Simulation summary

Calculations on the F-Mg pair (F_i–Mg_Ga) in GaN (net charge 0 e) with DFT-r2SCAN (remark: such values missed their lab check, which had only other elements) yield a Ga 2p binding energy shift relative to defect-free bulk in the initial-state approximation (single atom 3.0 Å from the defect centre) of -0.17 eV, a Ga 2p binding energy shift relative to defect-free bulk in the initial-state approximation (single atom 3.2 Å from the defect centre) of 0.31 eV, an initial-state Ga 2p BE shift vs. pristine bulk (one atom at 3.3 Å from the defect center, lower-valued of 2 distinct environments there) of -0.13 eV, a gallium 2p initial-state chemical shift in binding energy, referenced to the perfect lattice and averaged over the 2 atoms in the higher-valued of 2 distinct sets lying 3.3 Å from the centre of the defect of 0.27 eV and an initial-state Ga 2p BE shift vs. the perfect crystal (avg. of 2 atoms, 3.5 Å from defect center) of -0.05 eV.